Formula; Symmetry; System; Method; Remark; Result
Si2Ti; Fddd; randomly located silicon vacancy defects (V_Si), c = 11.9/100 per lattice site, or 18% relative to Si sites only, static ions, directional average; LDA + Kubo-Greenwood on PBEsol geometries; "not checked against measurements; the lattice partly rebuilt itself on relaxing; a cell changed shape, which a film might not allow; not fully relaxed"; "residual (zero-temperature) resistivity 154 μΩ·cm; specific residual resistivity of the defects ρ0/c 13 μΩ cm per % of sites"
GaP; -; Ta_Ga defect, RTA at 300 K, 1×10^20 uncharged defects per cm³, each with 2 unpaired electrons; r2SCAN + T-matrix and Boltzmann transport; "this method missed its lab check; leaves out scattering by the defect's spin or reorientation"; "phonon frequency at 50% cumulative lattice thermal conductivity 1.4 THz; MFP at the 50% point of the phonon thermal conductivity accumulation function 440 nm"
gas-phase dissociation GaH2(OtBu)⁺ → GaH(OtBu)⁺ + H; -; -; ωB97M-V//ωB97X-D3(BJ); not checked against measurements; dissociation energy (T = 0 K) 1.06 eV
H-Si(111) surface with each top Si atom singly terminated; -; etch step (*Si)GeH(OH)2 + HCl(g) → *SiH + GeHCl(OH)2(g) (HCl breaking the last Ge-Si back bond), 1.15 nm² slab model; rev-vdW-DF2//r2SCAN+rVV10; r2SCAN+rVV10 missed its lab check on barriers; "barrier height ΔE‡ above the adsorbed pre-reaction complex 1.50 eV; transition-state energy minus the sum of the isolated reactant energies 1.12 eV; reverse activation energy relative to the adsorbed products 1.57 eV"
α-PbO2-type TiO2 with 2 In for Ti and 1 Mo for Ti in 8 formula units; -; lowest arrangement found, stress-free, space group P1; r2SCAN+rVV10; "not checked against measurements; the α-PbO2-type cell's phonons weren't tested"; "length of the shortest cell axis 4.640 Å; intermediate unit-cell dimension 4.990 Å; maximum cell edge length, max(a, b, c) 5.650 Å; V per formula unit 32.70 Å^3; largest deviation of an atom from its ideal position 0.26 Å"
V_O + N near the interface of a-HfO2 on a-In3GaZn2O8; -; in the amorphous HfO2, 0.0 Å away from interface 2; HSE; one site in one model; "net spin magnetic moment in charge state +3 0.00 Bohr magnetons; d_min of the N atom (bond to O, q = +3) 1.42 Å; IAO partial charge on N (charge state +3) -0.16 e"
monoclinic Ga2O3; -; v_O–H_i center, 3-fold Ga-coordinated O site, mean distance 1.91 Å, total magnetic moment 1 μB for q = +2 and 0 μB for q = +1, metastable configuration for q = +2; HSE06 + one-dimensional multiphonon theory; "one charge is never the lowest (negative U); the pair isn't bound at some charges; the host also self-traps holes; from an extrapolated curve; the repulsion is overstated; such values missed their lab check badly, and real capture can be far faster"; "direct MPE hole capture cross section at 300 K (initial charge +1) 6.7e-24 cm²; direct MPE hole capture cross section at 450 K (initial charge +1) 5.1e-22 cm²; direct multiphonon rate coefficient for hole capture at T = 300 K into the defect with initial charge q = +1 4e-17 cm³/s; local Arrhenius activation energy of the cross-section for capturing a hole at charge +1, near 300 K 0.31 eV"
InGaZnO4 (amorphous, quench rate = 3 K/ps); -; "Ga atom (bonded to 4 O; 3.89 Å from the defect) at interstitial H (charge -1; as H on metal; nearest metals Zn at 1.5 Å, Ga at 2.5 Å, Ga at 2.7 Å, In at 2.9 Å and Ga at 3.0 Å)"; LAK on r2SCAN geometries; "such values missed their lab check; a learned potential made the glass; usually not the lowest form at this charge; includes a lasting rearrangement of the glass"; nuclear quadrupole coupling constant C_Q of ⁷¹Ga -17.4 MHz
amorphous Ga-Zn oxide (Ga:Zn = 1:2); -; "Ga atom (neighbours O at 1.83, 1.85, 1.87 and 1.87 Å; nearest metal Zn at 2.82 Å; 4.46 Å from the defect) at an O vacancy (charge +1; the missing O was bonded to 1 Ga and 3 Zn; nearest metals Ga at 1.6 Å, Zn at 2.0 Å, Zn at 2.2 Å, Zn at 2.3 Å and Zn at 3.2 Å)"; HSE06 on r2SCAN geometries; "a learned potential made the glass; this form is never the stable one in HSE06"; "l = 0 component of the spin population in the atom's PAW augmentation sphere 0.004 electrons; p contribution to the atom's net spin in its projector augmented-wave (PAW) sphere 0.004 electrons; d-projected spin population within the atomic PAW sphere 0.001 electrons"
bare CoSi2(111) slab whose topmost trilayer is Si–Co–Si; -; "surface Co atom (bonded to 7 Si, and to Si of the adsorbate; 0.5 Å below the adsorbate-free surface's top heavy atom) beside reacted SiH2I2 (split into SiH2 (on Co and Si) and 2 × I (on Co and Si)), at a coverage of 0.91/nm²"; r2SCAN on r2SCAN+rVV10 geometries; other products may be lower; "initial-state Bader charge of Co (no core hole) -1.15 e; Bader charge of Co with the core hole (hole charge included) -0.82 e"
NH2/NH-terminated β-Si3N4(0001) with 6.0 NH2 nm⁻² and 6.0 NH nm⁻²; -; "C atom (in C9H24HfN3; bonded to 3 H and N; C-N 1.46 Å; one of 2 alike) of the adsorbed product of the step N-H* + Hf(NEtMe)4 → N-Hf(NEtMe)3* + HNEtMe, at a coverage of 0.67/nm²"; r2SCAN on r2SCAN+rVV10 geometries; the product may have lower forms; "initial-state Bader charge of C (no core hole) 0.34 e; Bader charge of C with the core hole (hole charge included) -0.78 e; Bader electron gain ΔN of the adsorbate in response to core ionization (overestimates the transferred charge) 0.12"
the gas-phase reaction WO2 → WO + O; -; -; a collision-limit estimate on PBE0-D3(BJ) with Lindemann falloff; "not checked against measurements; spin-orbit coupling is treated only roughly; a ground state's spin is unsure"; log10 of an upper bound on the rate constant in s⁻¹ at 300 °C, in 100 Pa of N2 -49.2